compound	space group	case	functional	result
antimony trisulfide	-	ultrathin sheet, strained +1.6% along both in-plane axes	GGA-PBE	elastic strain energy 2.281 meV atom⁻¹; mean in-plane stress (σxx + σyy)/2 (negative in compression) 0.634 N/m
Co3NiSi8	No. 65	under an applied pressure of 10 GPa	revTPSS	mean density of states in a window of roughly ±0.4 eV centred on EF 0.239 states/eV per atom